crystal	space group	case	functional	result
Rh2ZnIn5	P42/m	neutral Zn-on-In antisite (2-fold site), 32-atom cell	r²SCAN+SOC	DOS within ~0.4 eV of EF 0.301 states/eV per atom
HfZr12Zn3	P4/mmm	neutral Hf-on-Zr antisite (site 1 of 5), 32-atom cell	HSE06	DOS within ~0.4 eV of EF 0.786 states/eV per atom
CaV4O10	Pm	-	r²SCAN	DOS within ~0.4 eV of EF 0.188 states/eV per atom; near-EF spin polarization 40.51 %; maximum spin magnetic moment on a single atom 0.616 μB
NiSn4	P4/nbm	-	PBEsol+SOC	DOS within ~0.4 eV of EF 0.479 states/eV per atom
Fe4Ni7Pd	Cmmm	-	PBEsol	DOS within ~0.4 eV of EF 1.167 states/eV per atom; near-EF spin polarization -43.70 %; highest phonon frequency at q = 0 for the cell used in the calculation 293.8 cm^-1; maximum spin magnetic moment on a single atom 2.673 μB; Fe5Ni7–Pd5Ni7 mixing energy (Cmmm endmembers as reference) -0.772 meV atom⁻¹
CaHf3Pd12	P4/mmm	Hf-site Y (site 1 of 2), 1 in 6	optPBE-vdW	DOS within ~0.4 eV of EF 0.387 states/eV per atom
CuPt2Y	P4/mmm	Pt-site Fe, 1 in 16	r²SCAN	DOS within ~0.4 eV of EF 0.192 states/eV per atom; near-EF spin polarization -7.74 %; total spin moment per cell 2.096 μB; maximum spin magnetic moment on a single atom 2.784 μB
BiN2STi4	P-6m2	-	HSE06	DOS within ~0.4 eV of EF 0.372 states/eV per atom
GeTi3	Pm-3n	neutral Ge vacancy defect, 32-atom cell	r²SCAN+SOC	DOS within ~0.4 eV of EF 1.339 states/eV per atom
Sn4Ge11Si	P3m1	Bi substituting for Sn (site 3 of 4), 1 in 12	optPBE-vdW	DOS within ~0.4 eV of EF 0.194 states/eV per atom
La2Ir4Ge3Si	C222	Al substituting for Ge (4-fold site), 1 in 9	SG4	DOS within ~0.4 eV of EF 0.546 states/eV per atom
Au3In3Sn	R-3	Sn-site Bi, 1 in 4	PBEsol	DOS within ~0.4 eV of EF 0.385 states/eV per atom